We ran r²SCAN+rVV10 with independent particles and HSE06's gap, where absorption reaches 1 per μm on OsCsTeO6 (P4_122) (gap: HSE06, wavelength: 589, thickness: 500) (remark: by direct transitions alone, 0.08 eV above the indirect gap) and found that its threshold energy hν for an absorption coefficient of 1 per micron is 1.93 eV.
We ran GGA-PBE on cubic perovskite HgRbF3 (Pm-3m) and found that its crystal density is 5.78 g/cc, its energy relative to competing phases is -21 meV per atom and its E_coh is 2.84 eV/atom.
We ran r²SCAN+rVV10 on LiOH (P1) and found that its crystal density is 1.74 g/cc, its energy relative to competing phases is 40 meV per atom and its E_coh is 3.90 eV/atom. Experimentally, LiOH (P4/nmm) has a cohesive energy of 1111.1 kJ/mol (298.15 K, atomisation enthalpy at 298 K). Experimentally, LiOH (tetragonal, P4/nmm) has a density of 1.46 g/cm³ (298 K).
When Ni4MgLi2O8 (C2/m) is calculated with r²SCAN, the mean atomic volume is 8.8 Å^3/atom.
We ran GGA-PBE on ErPdZn (P-62m) and found that its crystal density is 9.65 g/cc, its energy relative to competing phases is 6 meV per atom and its density of states at the Fermi level is 0.72 per eV per atom.
We ran r²SCAN+U on Ra3CoO5 (I4/mcm) and found that its mean atomic volume is 18.6 Å^3/atom.
When KBr·2H2O (I-42d) is calculated with r²SCAN, the theoretical electronic band gap is 4.98 eV.
We ran r²SCAN on ZnCu2O4 (I4_1/a) and found that its crystal density is 5.98 g/cc, its energy relative to competing phases is 79 meV per atom and its E_coh is 3.80 eV/atom.